Simulation summary

HSE06 on r2SCAN+rVV10 geometries run on m-Hf₀.₅Zr₀.₅O₂ (space group P21/c) with substitutional Y at 6.25% and Ce at 3.12% of cation sites plus charge-compensating vacancies at 1.56% of O sites, relaxed lattice parameters and positions (zero stress), one Zr₁₅Hf₁₄Y₂CeO₆₃ SQS, no configurational averaging (remark: not checked against measurements) finished: total energy difference with respect to the polar Pca2_1 polymorph = -50.6 meV per formula unit
transition-state theory on RPBE//r2SCAN+rVV10 run on chlorine-passivated silicon (001) 2×1 surface having SB steps with rebonded edge atoms, reaction GeH4(g) + Cl* → H* + GeH3Cl(g) (exchange with a surface group; the two bonds swap partners) at a surface Si atom that is rebonded to a step, 4.73 nm² surface cell (remark: not checked against measurements) finished: log10(rate/s⁻¹) per free site from the gas at 1 Torr, 400 °C = -13.6, log10(rate/s⁻¹) per free site from the gas at 1 Torr, 600 °C = -9.8, log10(rate/s⁻¹) per free site from the gas at 1 Torr, 800 °C = -7.3, log10(rate/s⁻¹) per free site from the gas at 1 Torr, 1000 °C = -5.6